DFT results

Compound & Symmetry & System & Theory & Remark & Result \\
\hline
NbSr₂N₃ & C2/c, No. 15 & vacant niobium site & r²SCAN with HSE06 band edges & further charges may be stable & emission peak energy for radiative electron capture in charge state +1 0.73 eV \\
BaGe4O9 & P321 & interstitial Ge & r²SCAN with HSE06 band edges & - & photoluminescence peak energy for radiative recombination of a valence-band hole with the defect in charge state +3 0.83 eV \\